formula, symmetry, system, method, remark, result
alpha-quartz O2Si, P3_221, "S–Mg complex (S_O–Mg_Si), charge -1, spin 1/2, about C1 symmetry, nucleus: Mg with 3 O at 1.83 to 1.89 Å and 1 S at 2.53 Å, part of the defect, 2.53 Å from the atom with the most spin", PBEsol on HSE06 geometries, -, ²⁵Mg quadrupolar coupling constant CQ 25.4 MHz; net spin within the atom's Voronoi cell -0.002 electrons
Ru diffusion along the coincidence interface of Cu(111) with Ti(0001), -, "matched at 4:3 surface cells, rotated by 30°, Ti strained by -0.6% and -0.6%", RPBE, the same calculation in r2SCAN missed its lab check; an idealized interface, substitutional Ru energy relative to the most stable Ru site there 0.00 eV
the gas-phase ligand exchange WF6 + Ga(CH3)3 → W(CH3)F5 + Ga(CH3)2F, -, -, ωB97X-D3(BJ) (ωB97X-V for some structures), -, "entropy of activation at 298 K and 1 bar (singlet pathway, from separated reactants) -176.3 J/(mol K); ZPVE term in the enthalpy barrier for the singlet channel with respect to infinitely separated reactants 7.6 kJ mol⁻¹"
m-O2Zr, -, "O-site Cl (Cl_O), on O bonded to 3 Zr at 2.09 Å on average, magnetization 0 μB per cell at charge +1 and 1 μB per cell at charge 0", DD-r2SCAN, the host also self-traps holes; such values missed their lab check, vertical photoluminescence energy for hole capture at charge 0 4.36 eV
zinc-blende AsGa, -, "Ga-site Pd (Pd_Ga), charge 0, spin 3/2, about Td symmetry, nucleus: As with 3 Ga at 2.45 Å and 1 Pd at 2.46 Å, 2.46 Å from the atom with the most spin, mean of 4 alike", r2SCAN on HSE06 geometries, the ground state is unsure, CQ(⁷⁵As) 9.36 MHz; net spin within the atom's Voronoi cell 0.268 electrons
m-HfO2(-111) fluorinated to 18.3 F atoms/nm², -, "one impact of a neutral 25 eV Kr atom, perpendicular incidence, target point 0.1 Å from the highest Hf, line 0.54 Å from F lying 1.8 Å above the top and 0.10 Å from Hf lying at the top, substrate at 0 K", r2SCAN molecular dynamics, "not checked against measurements; one trajectory, not a mean", KE of reflected Kr 2.23 eV; fraction of incident energy retained by the reflected Kr 8.9 %; θ_out of reflected Kr w.r.t. the surface normal 21 °; change in flight direction of the Kr projectile on reflection 159 °
H/Si0.5Ge0.5(100)-(2×1) at a coverage of 1 H per dimer atom, -, "recoil ejection of H from the surface, kick 50° from the outward normal at a random open azimuth to the outermost H, which has 1 H-Ge bond to the surface, 1.22 nm² cell at 0 K, single trajectory after a 4.046 eV recoil", r2SCAN molecular dynamics, -, strongest attractive force pulling the hydrogen atom back towards the surface 2.36 eV/Å; H rise at F_max 0.39 Å; polar angle of the outgoing velocity as the H comes free 79 °; kinetic energy of H parallel to the surface at the moment of escape 0.82 eV; E_kin of the slab at the instant the ejected H clears the surface 0.02 eV; largest substrate-atom displacement u_max at the instant the emitted H gets clear 0.10 Å
LaF3(0001) surface, -, "ligand transfer F* + SiHCl(CH3)2 → H* + SiFCl(CH3)2, which hands H to a top La atom (originally bonded to 9 F), 1.33 nm² surface cell", rev-vdW-DF2//r2SCAN+rVV10, not checked against measurements; a ligand lies under the surface in that form, "energy change of reaction at infinite separation of reactants and products, using the lowest-energy form of the surface found 0.78 eV"
single interstitial Rh atom in a-Zr2Al2O7, -, "+2 charge state, Fermi level at the middle of the gap, averaged over supercells using the most stable site in each", r2SCAN, not checked against measurements; a learned potential made the glass, E_sol (ref. bulk Rh) 2.45 eV; solution energy relative to a free Rh atom -2.95 eV
metal-insulator-metal structure with Pt(111) electrodes and an amorphous ZrO2 dielectric, -, mean line of the regular O atoms 3 to 5.5 Å from the metal in the amorphous ZrO2 in a stack, PBEsol on r2SCAN geometries, one small model of the interface, RMS deviation of per-atom initial-state O 1s shifts from their mean 0.20 eV
clean copper (110) surface, -, "ordered monolayer of the phosphonic acid C8H19O3P (R-PO(OH)2 → RPO3H* + ½ H2, R = octyl), grafting density 4.46 molecules/nm², 2 per simulation cell", rev-vdW-DF2, not checked against measurements; a thicker slab binds a little more weakly, reaction energy per molecule relative to the uncoated surface and gas-phase molecules (negative = favorable) -2.56 eV; area-normalised energy of reaction between the uncoated substrate and the vapour (negative when exothermic) -11.4 eV/nm²
amorphous InGaZnO_x (In/Ga/Zn molar ratio 1/3/6), -, "Ga atom (bonded to 4 O; 2.76 Å from the defect) at interstitial H (charge +1; as a hydroxyl; nearest metals Zn at 2.4 Å, Zn at 2.4 Å, Zn at 2.6 Å, Ga at 2.8 Å and Zn at 2.8 Å)", r2SCAN, such values missed their lab check; a learned potential made the glass; includes a lasting rearrangement of the glass, C_Q(⁷¹Ga) -8.1 MHz; electric field gradient asymmetry parameter 0.76
SiO2 on fully relaxed (001) Si0.75Ge0.25, -, "Ge dangling bond (backed by two Si and one Ge) (charge 0; spin moment 1 μB; 1.4 Å into the Si0.75Ge0.25 from the interface; nearest its centre are Ge at 0.0 Å, Si at 2.4 Å and Si at 2.4 Å) in a stack", PBEsol on HSE06 geometries, atoms' shifts narrowly missed their lab check; one small model of the interface; the alloy is an ordered stand-in, mean initial-state Si 2p core-level shift (CLS) in binding energy due to the defect for 2 atoms at 3.9 Å from its centre 0.01 eV; mean initial-state Si 2p core-level shift (CLS) in binding energy due to the defect for 2 atoms at 4.0 Å from its centre 0.00 eV; defect-induced initial-state Ge 2p core-level shift for one atom 4.0 Å from the defect center 0.00 eV
wurtzite AlN co-doped with Mg (16.7% of cation sites) and Zr (16.7% of cation sites), -, "(0001) film, 0% biaxial strain, Al32Mg8Zr8N48 SQS cell, homogeneous polarization switching via the h-BN-like structure", LDA, the same calculation in r2SCAN+rVV10 missed its lab check; real films switch at far lower fields, forward intrinsic coercive field (maximum-slope estimate from the switching path) 21.8 MV/cm; backward intrinsic coercive field (maximum-slope estimate from the switching path) 21.0 MV/cm
amorphous InGaO_x (In/Ga = 2/1), -, "O atom (bonded to 3 In and 1 Ga at 1.93 to 2.26 Å), no defects, quench #4", r2SCAN, such values missed their lab check; a learned potential made the glass, ¹⁷O quadrupolar coupling constant C_Q -2.30 MHz; electric field gradient asymmetry parameter 0.39
an O vacancy with added NH near the interface of monoclinic HfO2(001) on amorphous SiO2, -, 0.7 Å into the monoclinic HfO2 from interface 1, HSE06, one site in one model; a metastable level; this method missed its lab check, ε(+2/+1) − E_VBM (monoclinic HfO2) 2.26 eV; ε(+1/0) − E_VBM (monoclinic HfO2) 2.10 eV; ε(0/-1) − E_VBM (monoclinic HfO2) 5.15 eV
a Si dangling bond (backed by two N and one O) with P in place of the Si near the interface of Si2N2O on Si(001), -, 3.5 Å into the amorphous Si2N2O from interface 1, HSE06, one site in one model; not checked against measurements, passivation reaction energy (negative if exothermic) exchanging atoms with black P and Si (Fermi level at mid-gap of Si) 0.09 eV
H diffusion along the Σ17 (530)[001] symmetric tilt grain boundary in bcc Mo, -, -, PBEsol, the same calculation in r2SCAN missed its lab check, interstitial H migration energy along [001] 0.38 eV; interstitial H migration energy along [3-50] 0.75 eV
SiH2Cl adsorbed at 2.9 CH2CHCH2 nm⁻² precoverage on the Ni-terminated δ-Ni2Si(100) surface (axes b<a<c), -, surface cell area 1.05 nm², rev-vdW-DF2, "this method missed its lab check on clean surfaces; the layer rearranges into a higher form than its reference, and a lower one may exist", "E_form (ref. SiH4(g), HCl(g), H2(g)) -2.02 eV; ΔE_ads relative to the clean surface (positive = weaker adsorption) 0.68 eV"
beta-N4Si3, P6_3/m, "Rh in an interstitial position (Rh_i), net charge +2, spin state S = 1/2, defect symmetry ~Ci", HSE06, -, sum of N atomic spin populations 0.21 electrons; sum of Rh atomic spin populations 0.78 electrons; sum of Si atomic spin populations 0.00 electrons
amorphous In-Zn oxide (In:Zn = 1:2), -, "O atom (bonded to 2 In and 2 Zn; 3.71 Å from the defect) at interstitial H (charge -1; as a hydroxyl; nearest metals Zn at 2.4 Å, Zn at 2.5 Å, In at 2.9 Å, Zn at 3.0 Å and In at 3.1 Å)", r2SCAN, "such values missed their lab check; a learned potential made the glass; it may ionize in a larger cell; metals trap two of the electrons, and in HSE06 such forms are almost never as stable as charge +1; includes a lasting rearrangement of the glass; the sign means little, as η is near 1", ¹⁷O quadrupolar coupling constant C_Q 1.92 MHz; electric field gradient asymmetry parameter 0.94
cleavage of AlCl3F* into AlCl2F* + Cl* on a D0₂₃ ZrAl3(110) slab terminated by Al, -, -, rev-vdW-DF2, this method puts whole depositions too far uphill, "surface reaction energy ΔE, each adsorbate in its own cell -0.46 eV"
polar orthorhombic (Pca21) Hf0.5Zr0.5O2 with Ba on 6.25% of the cation sites and compensating vacancies on 3.12% of the O sites, -, "-2% biaxial strain relative to the polar phase's (111) plane, lowest-energy orientation for this phase, one Hf15Zr15Ba2O62 SQS cell", PBEsol, not checked against measurements, shortest lattice parameter of the pseudocubic cell 5.001 Å; bpc (apc ≤ bpc ≤ cpc) 5.085 Å; longest pseudocubic lattice parameter 5.248 Å
the reactant complex of the gas-phase abstraction Sn(N(CH3)2)4 + CH3 → Sn(CH3NCH2)(N(CH3)2)3 + CH4, -, doublet, PW6B95-D3(BJ)//ωB97X-D3(BJ), not checked against measurements, "H_rel (298 K, separated reactants as zero) -5.1 kJ mol⁻¹"